Calculations on the sodium silver oxide NaAg$_{3}$O$_{4}$ (space group Pm-3n) with r²SCAN yield a heat of formation of -0.51 eV per atom.
Calculations on the neodymium thorium arsenide Nd$_{2}$ThAs$_{3}$ (space group Immm) with r2SCAN+rVV10 yield a density of 7.63 g/cc, an energy above the lowest-energy combination of other phases of -2 meV atom⁻¹ and a DOS at E$_{F}$ of 0.29 per eV per atom.
With r2SCAN+U, we obtain for the copper titanium oxide Cu$_{2}$Ti$_{6}$O$_{13}$ (space group C2/m) a heat of formation of -2.87 eV per atom.
Calculations on the rhodium vanadium sulfide RhV$_{4}$S$_{8}$ (space group P-1) with r²SCAN yield a rigidity modulus of 49 GPa and an elastic modulus of 120 GPa.
With the study of a defect (r2SCAN, against HSE06's band edges), we obtain for thallium replacing cadmium in magnesium cadmium sulfide Mg$_{3}$CdS$_{4}$ (space group P-43m) a mid-gap defect formation energy in the most favourable chemical-potential limit of 0.41 eV.
Calculations on NaLaGd$_{6}$Zr$_{2}$N$_{10}$ (space group P-6m2) with r²SCAN yield a bulk elastic modulus of 142 GPa.
Calculations on the lanthanum oxide La$_{2}$O$_{3}$ (space group P6$_{3}$mc) (no spin) with r²SCAN yield a computed smallest valence-to-conduction band separation at the same k-point of 4.13 eV. When La2O3 (C-form, Ia-3) is measured, the optical gap is 5.6 eV (film, onset of strong absorption, UV absorption edge).
With r²SCAN, we obtain for the magnesium zinc oxide Mg$_{5}$Zn$_{2}$O$_{7}$ (space group Pmmn) a computed smallest valence-to-conduction band separation at the same k-point of 3.12 eV.